[HSE] Ga2Al2AsSb3 (P3m1), +2% biaxial strain in the (11-20) plane, other dimensions held: energy relative to the unstrained cell = 9.417 meV/atom, mean in-plane stress, positive in tension = 2.607 GPa
[optB88-vdW] 2H-WSe2 (P6_3/mmc), +3% (0001) biaxial strain: energy relative to the unstrained cell = 24.29 meV/atom, mean in-plane stress, positive in tension = 5.772 GPa
[LDA] AlBAs2 (R3m), -2% (0001) biaxial strain: energy relative to the unstrained cell = 9.390 meV/atom, mean in-plane stress, positive in tension = -4.385 GPa
[BLYP] ordered Mg0.4Cd0.6S0.8Se0.2 (Imm2), +1.5% (001) biaxial strain: energy relative to the unstrained cell = 1.750 meV/atom, mean in-plane stress, positive in tension = 0.740 GPa
[r2SCAN+D4] barium lutetium oxide Ba2Lu2O5 (P4/mmm), +1.5% (001) biaxial strain: energy relative to the unstrained cell = 5.851 meV/atom, mean in-plane stress, positive in tension = 3.624 GPa
[GGA-PBEsol] ordered Sc0.5Ga0.25Al0.25N (P4/mmm), +1.2% (001) biaxial strain: energy relative to the unstrained cell = 3.577 meV/atom, mean in-plane stress, positive in tension = 4.829 GPa
[GGA-PBEsol] InAl2P2Sb (Cm), +1.2% uniaxial strain along [100]: energy relative to the unstrained cell = 1.197 meV/atom, uniaxial stress, positive in tension = 1.311 GPa
[rVV10] stibnite Sb2S3 (Pnma), +2% uniaxial strain along [001]: energy relative to the unstrained cell = 1.100 meV/atom, uniaxial stress, positive in tension = 0.673 GPa